the reaction CH3CH(CH3)OH* → CH3CH(CH2)OH* + H* on Rh(111) precovered with 1.9 (MeCp) per nm², 1.57 nm² cell
functional: harmonic transition-state theory on rev-vdW-DF2
remark: this method missed its lab check on clean surfaces' barriers; any barrier to entering the layer is left out; may be too fast, as any rise to the separated fragments isn't counted
log10 of the reaction probability per collision from the gas (300 °C, if the layer doesn't block it): -3.5

Si2H6(ads) → SiH3SiH2(ads) + H(ads) on Mo(321) at a F precoverage of 10.8 nm⁻², 1.11 nm² cell
functional: harmonic transition-state theory on optB88-vdW//rev-vdW-DF2
remark: the same calculation in rev-vdW-DF2 missed its lab check on clean surfaces' barriers; the saddle is mainly another motion than the bond's breaking
log10 of the reaction probability per collision from the gas (300 °C, if the layer doesn't block it): 0.0